DFT results

According to DFT (PBEsol), ZrMoPt4Si6 in Pm (+0.75% uniaxial strain along [001]) has a DOS within ~0.4 eV of EF of 0.283 states/eV per atom, a strain energy of 0.576 meV per atom and a uniaxial stress (+ tensile, − compressive) of 1.577 GPa. At the DFT (r2SCAN) level, Sn2W2Se5Te3 in P3m1 shows a DOS within ~0.4 eV of EF of 0.271 states/eV per atom. At the DFT (r2SCAN) level, Zr2WMo3N6 in P3m1 (+1% biaxial strain in the (11-20) plane) shows a DOS within ~0.4 eV of EF of 0.372 states/eV per atom, a strain energy of 4.183 meV per atom and an average in-plane normal stress (+ tensile, − compressive) of 6.515 GPa. At the DFT (PBE) level, Ag2Tl2AsCl in Pmn21 (-1% uniaxial strain along [001]) shows a DOS within ~0.4 eV of EF of 0.134 states/eV per atom, a strain energy of 0.099 meV per atom and a uniaxial stress (+ tensile, − compressive) of -0.210 GPa.